Computed values

r²SCAN run on Nb₁₃In₂ intermetallic (P1̄) finished: ΔHf = -0.02 eV/atom